Calculated properties

the bond scission step CHCCHCC* → CCCHCC* + H* on the Al/Co-terminated (110) facet of CoAl at an initial coverage of 4.4 O* per nm² (0.91 nm² surface supercell) was studied in harmonic transition-state theory on RPBE//rev-vdW-DF2 (remark: the layer rearranges into a lower form than its reference; counts from the reactant's rearranged layer), where its log10(k_f/s⁻¹) at 200 °C equals 5.4, its log10(k_f/s⁻¹) at 300 °C equals 6.8, its log10(k_f/s⁻¹) at 400 °C equals 7.8 and its base-10 logarithm of the per-site reverse rate constant in s⁻¹ at 300 °C and unit coverages equals 5.0.
Within DFT-HSE06, the N_O-Zr_Si complex in α-quartz SiO2 (charge +2, spin 1/2, about C1 symmetry, nucleus: Zr with 6 O at 1.87 to 2.89 Å and 1 N at 2.17 Å, part of the defect, 2.17 Å from the atom with the most spin) is found to have a ⁹¹Zr nuclear quadrupole coupling constant (NQCC) of 25.4 MHz, an asymmetry of the EFG tensor of 0.79, a net spin within the atom's Voronoi cell of 0.005 electrons and a s-projected spin magnetization within the atom's PAW sphere of -0.002 electrons.
Within DFT-HSE06, an O vacancy near the HfO2/Ga-terminated GaAs(001) interface (1.1 Å into the amorphous HfO2 from interface 2, the lower cation-terminated (001) face of GaAs against HfO2, at a site bonded to 1 Ga + 2 Hf) (remark: one site in one model; the defect moves or rebonds away from this site) is found to have a net spin moment, q = +2 of 0.00 μ_B and a min. Ga-Hf distance across vacancy (charge state +2) of 3.33 Å.
a single Ni atom adsorbed on monolayer 1T-PtS2 was studied in DFT-PBEsol (remark: the same calculation in r2SCAN+rVV10 missed its lab check on barriers), where its E_a for hopping along the fast-diffusion direction equals 0.346 eV.
adsorbed CH3CH2OH → adsorbed CH2CH2OH + adsorbed H on Ir(111) bearing 2.5 Me-amd ligands per nm² (1.61 nm² cell, Me-amd: N,N'-dimethylacetamidinate) was studied in r²SCAN+rVV10//rev-vdW-DF2 (remark: the same calculation in rev-vdW-DF2 missed its lab check on clean surfaces' barriers), where its reaction barrier measured from the adsorbed reactant equals 0.95 eV and its reverse E_a relative to isolated adsorbed products equals 1.01 eV.
Within DFT-r2SCAN, lanthanum diffusion via vacancies in nickel silicide (Ni3Si) [Pm-3m] (Ni-site substitutional–vacancy pair, vacancy also on the Ni site) is found to have a q_Bader(La) at the transition state of 0.95 e, a m_La at the TS of 0 μ_B, a saddle-point relaxation volume of 18.3 Å³, a minimum La-Ni distance at the transition state of 2.25 Å and a minimum La-Si distance at the transition state of 2.84 Å.
An O atom (neighbours Ga at 1.86 Å (which has 4 O), Zn at 1.99 Å (4 O), Zn at 2.09 Å (4 O), In at 2.18 Å (6 O)) in amorphous In-Ga-Zn oxide (In:Ga:Zn = 2:1:3) (defect-free, quenched sample 7, 1 eV broadening, energy scale calibrated to ZnO's measured peak) was studied in r²SCAN with a full core hole (remark: such values missed their lab check; a learned potential made the glass), where its O K-edge XANES onset energy at σ = 0.25 Mb equals 532.75 eV, its center of mass of the O K-edge XAS spectrum between 528 and 548 eV equals 538.24 eV and its oxygen K-shell absorption peak energy E_p (only peak) equals 535.1 eV.
Within r²SCAN+rVV10//rev-vdW-DF2, RhH(CO)4 adsorbed on Rh(111) precovered with 6.0 CO per nm² (1.01 nm² cell) (remark: the same calculation in rev-vdW-DF2 missed its lab check on clean surfaces; a ligand is bound by another atom than usual; an adsorbed state may be short-lived; it may split as it lands; a bond is so stretched that an adsorbate may be little more than its pieces; the slab's lower magnetic state isn't used; it binds differently on the clean surface) is found to have an adsorption energy relative to that on the clean surface (positive = destabilized) of 0.46 eV.
Within r²SCAN with HSE06 band edges, Ir_Ba in rhombohedral BaTiO3 (remark: spin-orbit coupling matters here, and is left out; less sure for a partly filled d or f shell; the host's gap is unsure) is found to have a (+5/+4) level relative to the valence band maximum of 0.93 eV, a (+5/+4) level's depth below the conduction band minimum of 3.02 eV, a (+4/+3) level relative to the valence band maximum of 1.22 eV, a (+4/+3) level's depth below the conduction band minimum of 2.74 eV, a (+3/+1) level relative to the valence band maximum of 1.30 eV and a (+3/+1) level's depth below the conduction band minimum of 2.66 eV.
An ordered monolayer of the carboxylic acid C9H18O2 (R-COOH → RCOO* + ½ H2, R = octyl) on bare WC(0001), ending in W (areal density 4.55 nm⁻², 1-molecule supercell) was studied in optB88-vdW on rev-vdW-DF2 geometries (remark: not checked against measurements; noisy by about 0.05 eV), where its work function Φ of the uncoated substrate equals 5.07 eV.
the gas-phase dissociative ionization e⁻ + Si(OH)(OEt)2 → Si(OEt)2 + OH⁺ + 2 e⁻ was studied in CCSD(T)//ωB97X-D3(BJ) (remark: not checked against measurements), where its reaction threshold energy from thermochemistry at 0 K equals 16.27 eV.
An O atom (bonded to 4 Zn at 1.89 to 2.04 Å) in a-GaZnO (Ga:Zn = 1:5) (quenched, defect-free, sample ID 4) was studied in r²SCAN with semicore states (remark: such values missed their lab check; a learned potential made the glass), where its ¹⁷O quadrupolar coupling constant C_Q equals 1.99 MHz.